DFT results

When tetragonal V7Ir (I4/mmm) is calculated with HSE06 hybrid DFT, the volume is 13.0 Å³ per atom.
We ran HISS on orthorhombic Hg3ZnSeTe3 (Pmm2) and found that its theoretical band gap is 0.66 eV.
We ran PET-OMAD-S (machine-learned potential) on hexagonal CsKPdGe2 (P-6m2) (biaxial ε∥ = +1%, (10-10) plane) and found that its lowest optical phonon at the zone centre (negative if imaginary) is 17.42 cm⁻¹.
When Sc3NiCu2 (P4/mmm) is calculated with DFT (PBEsol), the resistivity times mean free path, ρλ (in the basal plane) is 8.217 10⁻¹⁶ Ω m², the resistivity times mean free path, ρλ (along c) is 10.66 10⁻¹⁶ Ω m², the Poisson's ratio (Hill average) is 0.314, the longitudinal speed of sound in a polycrystal is 5.465 km/s, the transverse speed of sound in a polycrystal is 2.848 km/s and the elastic Debye temperature is 375.8 K.
We ran r2SCAN meta-GGA on rhombohedral BaRh2Sn (R-3m) (uniaxially strained by -1.5% along [0001]) and found that its lattice constant a is 4.582 Å, its lattice constant c is 16.52 Å, its density is 7.657 g/cm³, its mean distance to the nearest neighbour is 2.780 Å, its shortest distance from Ba to its first shell of neighbours is 3.111 Å and its longest distance from Ba to its first shell of neighbours is 3.111 Å.
When cubic Pt4ZnGa3Ge4 (P-43m) is calculated with r2SCAN meta-GGA, the density is 10.56 g/cm³, the mean distance to the nearest neighbour is 2.574 Å, the lattice constant a is 5.959 Å and the mean distance from the Zn site to its 4 nearest neighbours is 2.599 Å.
We ran HSE06 hybrid DFT on cubic Rb2NaRhF6 (Fm-3m) and found that its theoretical band gap is 4.52 eV.
When omega-Ti (under uniaxial strain of +2.4% in the [1-100] direction, other dimensions fixed) is calculated with AM05, the mean Fermi velocity is 2.046 10⁵ m/s.
We ran r2SCAN+D3(BJ)-ATM on rhombohedral FrOsF6 (R-3m) (biaxial ε∥ = +1%, (10-10) plane) and found that its net magnetic moment is 0.38 μB per atom.
When hexagonal RhAl3 (P6_3/mmc) is calculated with DFT (PBEsol) (remark: without LO-TO splitting), the highest zone-center phonon frequency is 388 cm⁻¹.
When montroydite (HgO) (Pnma) (biaxial ε∥ = -2%, (001) plane) is calculated with G0W0+BSE, the binding energy of the lowest direct exciton is 0.533 eV.
We ran r2SCAN meta-GGA on La2AlSi2 (Immm) and found that its lowest optical phonon at the zone centre (negative if imaginary) is 98.45 cm⁻¹.
We ran TASK on RbGaSbH (P3m1) and found that its mean electron effective mass is 0.09 electron masses.
When tetragonal Mg3BN3 (P4/mmm) (initial symmetry P4/mmm) is calculated with DD-RSH-CAM, the theoretical band gap is 1.87 eV.
When orthorhombic BaN6 (Fddd) is calculated with HSE06 hybrid DFT, the volume is 17.6 Å³ per atom.
When MgZn3Se2Te2 (C2) is calculated with r2SCAN meta-GGA, the static dielectric constant is 9.4.
When monoclinic Ca2SnGeS4 (P2/m) is calculated with DFT (PBEsol), the bulk modulus is 63 GPa.
Measurements on Nb2O5 (α, P2/m) find a formation enthalpy of -1902 kJ/mol (298 K). We ran DFT (PBEsol) on Nb2O5 (Fdd2) and found that its formation energy is -2.45 eV per atom.
When orthorhombic KRb3Br2Cl2F4 (Amm2) is calculated with r2SCAN+D3(BJ)-ATM, the mean electron effective mass is 1.47 electron masses.
We ran AM05 on tetragonal Zn2OS (I-42d) and found that its theoretical smallest direct gap is 1.402 eV.
We ran DFT-LDA on hexagonal Cd6SeS5 (P-62m) and found that its volume is 19.8 Å³ per atom.
We ran r2SCAN meta-GGA on triclinic Cd2PbS2Se (P1) and found that its mean electron effective mass is 0.24 electron masses.
We ran DFT (PBEsol) on monoclinic Ba3Sr5Si16 (Pm) (remark: doubtful) and found that its mean electronic relative permittivity is 15.89 and its long-wavelength refractive index (mean over directions) is 3.986.
When Al3P2As (Imm2) (-1.6% biaxial strain in the (001) plane) is calculated with PET-OMAD-S (machine-learned potential), the mean lattice thermal conductivity at 300 K is 39.38 W/(m K) and the mean lattice thermal conductivity at 300 K with a single isotope of each element is 39.38 W/(m K).